Computed values

When Cs2InBiBr4Cl2 in I4/mmm is calculated with HSE06 (remark: doubtful: it includes the strain energy of another functional's geometry), the ΔH_mix relative to Cs2InBiCl6 (Fm-3m) and Cs2InBiBr6 (Fm-3m) is 1.259 meV atom⁻¹.